Q: What does r²SCAN give for the Ga(Al) defect in AlFe2Mn (space group #139) (1 out of 8) (remark: doubtful: it includes the strain energy of another functional's geometry)?
A: The ΔE_sub is 2.14 eV.